DFT results

FeNa<sub>2</sub>O<sub>3</sub> (space group C2/m, No. 12); r²SCAN+U; net magnetic moment: 0.00 μB per atom
As<sub>2</sub>KSbZn<sub>4</sub> (space group R-3m, No. 166); r²SCAN; net magnetic moment: 0.00 μB per atom
CoF<sub>3</sub>K (space group I4/mcm, No. 140); r²SCAN; net magnetic moment: 0.00 μB per atom
CsCuTiF7 (space group Cmcm); r²SCAN+U; net magnetic moment: 0.00 μB per atom
SrHBr (space group P63/mmc); PBE; net magnetic moment: 0.00 μB per atom
Bi<sub>2</sub>Th (space group P4/nmm, No. 129); r²SCAN; net magnetic moment: 0.00 μB per atom
BaMg (space group Pm-3m, No. 221); PBE; net magnetic moment: 0.00 μB per atom
Ag5Cd2O6 (space group P-31m); r²SCAN; net magnetic moment: 0.21 μB per atom
Na2SiN2 (space group I-42d); HSE06; net magnetic moment: 0.00 μB per atom
Zr2BS (space group P63/mmc); PBE; net magnetic moment: 0.00 μB per atom
Al<sub>6</sub>Cs<sub>4</sub>O<sub>11</sub> (space group C2/m, No. 12); r²SCAN; net magnetic moment: 0.00 μB per atom
AlCrMnOs (space group F-43m, No. 216); r²SCAN; net magnetic moment: 0.00 μB per atom